First-principles data

Within PBEsol, the band of the Ge-Si stretch of SiH2 bonded to C and Ge (one mode per cell) at the reacting site after the step SiH3CH3(g) → SiH2CH3* + H* (at neighbouring atoms of two dimers in one row (bare Ge and bare Ge)) on pristine Si(001)(2×1) (in-plane cell area of 2.4 nm²) (remark: not checked against measurements; the product may have lower forms) is found to have an infrared intensity (per cell, field normal to the surface) of 0.1 km/mol.
The band of the symmetric C-H stretch of CH3 bonded to Ga (2 modes per cell) at the reacting site after the step O-H* + GaMe3 → O-GaMe2* + CH4 on OH-terminated α-cristobalite SiO2(101) with 4.9 single Si-OH groups per nm² (in-plane cell area of 1.6 nm²) was studied in r2SCAN+rVV10 (remark: not checked against measurements; the product may have lower forms), where its infrared intensity (per cell, field normal to the surface) equals 3.2 km/mol.